Compound, System, Theory, Remark, Surface stress component parallel to the 5.16 Å lattice vector (positive = tensile) [N/m], "Transverse surface stress (90° to the 5.16 Å cell axis, tensile > 0) [N/m]", Magnitude of the surface stress f_xy (x along the 5.16 Å cell edge) [N/m]
"slab model of the tetragonal HfO₂ (100) surface (P42/nmc, free-standing, 8 cation layers)", "indexed in a 3.6 × 3.6 × 5.2 Å basis, double-sided NH₃ adsorption, 1 per side per 37 Å² cell", r²SCAN+rVV10, not checked against measurements; it may have no barrier to the lower form; only metastable, -2.90, 1.88, 1.27